Simulation summary

| Compound | Space group | System | Method | Remark | Highest Γ-point phonon frequency [cm-1] |
|---|---|---|---|---|---|
| NaSc2AuO4 | C2/m, no. 12 | - | SevenNet-0 (machine-learned potential) | without LO-TO splitting | 685 |
| VS2 | - | two-dimensional structure, +2% biaxial strain in its plane | PBEsol+U | without LO-TO splitting | 442 |